formula, space group, system, theory, remark, combined contribution of all carbon atoms to the net spin magnetisation [electrons], combined contribution of all nitrogen atoms to the net spin magnetisation [electrons], combined contribution of all sulfur atoms to the net spin magnetisation [electrons], combined contribution of all silicon atoms to the net spin magnetisation [electrons]
4H-SiC, P63mc, "N on C's site next to S on C's site, 4H polytype, charge 0, spin 1/2, on the hexagonal site of C and the quasi-cubic site of C, about Cs symmetry", HSE, probably depends on the cell's size, 0.29, 0.00, 0.02, 0.68